Within MACE-MPA-0 (machine-learned potential), K$_{2}$TlPBr$_{6}$ [R$\bar{3}$, no. 148] is found to have a volume of 37.1 A^3/atom.
3R-MoSe$_{2}$ [R3m, no. 160] was studied in GFN1-xTB (tight binding) (remark: doubtful: it relaxed to a cell whose proportions differ from the given one's by over 8%), where its volume equals 20.2 A^3/atom.
Within rVV10, SbN$_{9}$ [R$\bar{3}$, no. 148] (at 4 GPa) is found to have a volume of 12.7 A^3/atom.
Within PBEsol, BaAs$_{2}$P [C2/m, no. 12] is found to have a volume of 25.9 A^3/atom.